First-principles data

Q: What does HSE06 on r2SCAN geometries give for a Zn atom (bonded to 5 O; to 6 O without the defect; 3.41 Å from the defect) at interstitial H (charge -1; as a hydroxyl; nearest metals Zn at 2.2 Å, Zn at 2.4 Å, Zn at 2.5 Å, Zn at 2.5 Å and Zn at 2.6 Å) in amorphous indium-zinc oxide (1:2 In:Zn) (remark: such values missed their lab check; a learned potential made the glass; it may ionize in a larger cell; metals trap two of the electrons, and in HSE06 such forms are almost never as stable as charge +1; includes a lasting rearrangement of the glass)?
A: The ⁶⁷Zn quadrupole coupling C_Q (eQV_zz/h) is 18.5 MHz.

Q: What does HSE06 on r2SCAN geometries give for a Zn atom (bonded to 4 O; 3.88 Å from the defect) at interstitial H (charge -1; as H on metal; nearest metals Zn at 1.6 Å, In at 2.0 Å, In at 2.7 Å, Zn at 2.7 Å and Zn at 2.8 Å) in amorphous indium-zinc oxide (1:1 In:Zn) (remark: such values missed their lab check; a learned potential made the glass; usually not the lowest form at this charge; includes a lasting rearrangement of the glass)?
A: The ⁶⁷Zn quadrupole coupling C_Q (eQV_zz/h) is 26.8 MHz.

Task: estimate the LAK on r2SCAN geometries result for a Zn atom (neighbours O at 2.03, 2.03 and 2.05 Å; H at 1.54 Å; nearest metal Zn at 2.67 Å; 1.54 Å from the defect) at an O vacancy with one H 2.2 Å away (charge -1; as H on metal; the missing O was bonded to 1 In and 3 Zn; the metals nearest to the vacant site are Zn at 1.5 Å, In at 1.9 Å, Zn at 2.4 Å, Zn at 2.5 Å and Zn at 3.7 Å) in amorphous In-Ga-Zn-O (In:Ga:Zn = 2:1:2) (remark: such values missed their lab check; a learned potential made the glass; metals trap two of the electrons, and in HSE06 such forms are almost never as stable as charge +1).
Answer: ⁶⁷Zn quadrupole coupling C_Q (eQV_zz/h) -31.6 MHz and EFG asymmetry parameter η 0.78

Q: What does HSE06 on r2SCAN geometries give for a Zn atom (bonded to 4 O at 1.89 to 2.02 Å) in amorphous gallium-zinc oxide (2:1 Ga:Zn) (quenched structure 3, no defects) (remark: such values missed their lab check; a learned potential made the glass)?
A: The ⁶⁷Zn quadrupole coupling C_Q (eQV_zz/h) is 18.3 MHz.

Task: estimate the HSE06 on r2SCAN geometries result for a Zn atom (bonded to 4 O; 3.69 Å from the defect) at an O vacancy holding one H (charge -1; as H on metal; the missing O was bonded to 1 In and 3 Zn; nearest metals In at 1.6 Å, Zn at 2.0 Å, Zn at 2.0 Å, Zn at 2.2 Å and Zn at 3.1 Å) in amorphous In-Ga-Zn-O (In:Ga:Zn = 2:1:3) (remark: such values missed their lab check; a learned potential made the glass; it may ionize in a larger cell; metals trap two of the electrons, and in HSE06 such forms are almost never as stable as charge +1).
Answer: ⁶⁷Zn quadrupole coupling C_Q (eQV_zz/h) 11.9 MHz

Q: What does r2SCAN give for a Zn atom (bonded to 4 O; 3.77 Å from the defect) at interstitial H (charge -1; as H on metal; nearest metals Zn at 1.6 Å, Zn at 1.9 Å, Zn at 2.1 Å, Zn at 3.0 Å and Zn at 3.1 Å) in amorphous indium-zinc oxide (1:5 In:Zn) (remark: such values missed their lab check; a learned potential made the glass; usually not the lowest form at this charge)?
A: The ⁶⁷Zn quadrupole coupling C_Q (eQV_zz/h) is 23.8 MHz and the EFG asymmetry parameter η is 0.24.

Q: What does HSE06 on r2SCAN geometries give for a Zn atom (bonded to 3 O; 2.98 Å from the defect) at an O vacancy (charge +2; the missing O was bonded to 2 Ga and 1 Zn; nearest metals Ga at 3.0 Å, Zn at 3.0 Å, Ga at 3.0 Å, Ga at 3.0 Å and Ga at 3.7 Å) in amorphous Ga-Zn oxide (Ga:Zn = 1:1) (remark: such values missed their lab check; a learned potential made the glass; includes a lasting rearrangement of the glass)?
A: The ⁶⁷Zn quadrupole coupling C_Q (eQV_zz/h) is 44.5 MHz.

Q: What does r2SCAN give for a Zn atom (bonded to 4 O; 3.09 Å from the defect) at interstitial H (charge -1; as H on metal; nearest metals Zn at 1.7 Å, Zn at 1.9 Å, Zn at 2.0 Å, Zn at 3.1 Å and Zn at 3.4 Å) in amorphous In-Ga-Zn-O (In:Ga:Zn = 1:3:6) (remark: such values missed their lab check; a learned potential made the glass; usually not the lowest form at this charge; includes a lasting rearrangement of the glass)?
A: The ⁶⁷Zn quadrupole coupling C_Q (eQV_zz/h) is -22.1 MHz and the EFG asymmetry parameter η is 0.87.

Task: estimate the r2SCAN result for a Zn atom (bonded to 4 O at 1.93 to 2.09 Å) (the higher in coupling of 2 such) in amorphous gallium-zinc oxide (1:2 Ga:Zn) (quenched structure 7, no defects) (remark: such values missed their lab check; a learned potential made the glass).
Answer: ⁶⁷Zn quadrupole coupling C_Q (eQV_zz/h) 16.2 MHz and EFG asymmetry parameter η 0.85

Q: What does r2SCAN give for a Zn atom (bonded to 4 O; 3.11 Å from the defect) at an O vacancy (charge +2; the missing O was bonded to 2 In and 2 Zn; nearest metals In at 2.0 Å, In at 2.2 Å, Zn at 2.6 Å, Zn at 2.9 Å and Zn at 3.1 Å) in amorphous In-Ga-Zn oxide (In:Ga:Zn = 3:1:1) (remark: such values missed their lab check; a learned potential made the glass; includes a lasting rearrangement of the glass)?
A: The ⁶⁷Zn quadrupole coupling C_Q (eQV_zz/h) is -10.2 MHz and the EFG asymmetry parameter η is 0.61.

Q: What does HSE06 on r2SCAN geometries give for a Zn atom (with a share of the trapped electrons; neighbours O at 1.98, 2.00 and 2.00 Å; nearest metal Zn at 2.58 Å; 1.64 Å from the defect) at an O vacancy (charge 0; the missing O was bonded to 4 Zn; nearest metals Zn at 1.6 Å, Zn at 1.6 Å, Zn at 1.7 Å, Zn at 2.1 Å and Ga at 3.5 Å) in amorphous In-Ga-Zn-O (In:Ga:Zn = 5:1:6) (remark: such values missed their lab check; a learned potential made the glass; the sign means little, as η is near 1)?
A: The ⁶⁷Zn quadrupole coupling C_Q (eQV_zz/h) is -13.2 MHz and the EFG asymmetry parameter η is 0.99.

Task: estimate the r2SCAN result for a Zn atom (bonded to 3 O and 1 H; to 4 O without the defect; 1.90 Å from the defect) at an O vacancy holding one H (charge -1; as H on metal; the missing O was bonded to 2 Ga and 1 Zn; nearest metals Ga at 1.6 Å, Zn at 2.0 Å, Ga at 2.9 Å, Zn at 3.0 Å and Zn at 3.3 Å) in amorphous gallium-zinc oxide (1:5 Ga:Zn) (remark: such values missed their lab check; a learned potential made the glass; metals trap two of the electrons, and in HSE06 such forms are almost never as stable as charge +1).
Answer: ⁶⁷Zn quadrupole coupling C_Q (eQV_zz/h) 28.0 MHz and EFG asymmetry parameter η 0.52

Q: What does HSE06 on r2SCAN geometries give for a Zn atom (bonded to 4 O at 1.92 to 2.04 Å) (the 2nd highest in coupling of 3 such) in amorphous In-Ga-Zn-O (In:Ga:Zn = 5:1:3) (quenched structure 5, no defects) (remark: such values missed their lab check; a learned potential made the glass)?
A: The ⁶⁷Zn quadrupole coupling C_Q (eQV_zz/h) is 19.1 MHz.

Q: What does r2SCAN give for a Zn atom (bonded to 3 O; 2.48 Å from the defect) at interstitial H (charge +1; as a hydroxyl; nearest metals Zn at 2.5 Å, Zn at 2.6 Å, Ga at 3.3 Å, Zn at 3.4 Å and In at 3.4 Å) in low-density amorphous InGaZnO4 (5.24 g/cm³) (remark: such values missed their lab check; a learned potential made the glass; includes a lasting rearrangement of the glass)?
A: The ⁶⁷Zn quadrupole coupling C_Q (eQV_zz/h) is 55.3 MHz and the EFG asymmetry parameter η is 0.31.

Q: What does r2SCAN give for a Zn atom (bonded to 4 O; 3.86 Å from the defect) at an O vacancy (charge +2; the missing O was bonded to 2 Ga and 1 Zn; nearest metals Zn at 2.0 Å, Ga at 2.3 Å, Ga at 2.6 Å, In at 3.0 Å and Ga at 3.7 Å) in amorphous In-Ga-Zn-O (In:Ga:Zn = 1:4:1) (remark: such values missed their lab check; a learned potential made the glass; includes a lasting rearrangement of the glass)?
A: The ⁶⁷Zn quadrupole coupling C_Q (eQV_zz/h) is -14.9 MHz and the EFG asymmetry parameter η is 0.80.

Q: What does r2SCAN give for a Zn atom (bonded to 5 O at 2.01 to 2.27 Å) in amorphous indium-zinc oxide (5:1 In:Zn) (quenched structure 3, no defects) (remark: such values missed their lab check; a learned potential made the glass)?
A: The ⁶⁷Zn quadrupole coupling C_Q (eQV_zz/h) is 12.6 MHz and the EFG asymmetry parameter η is 0.47.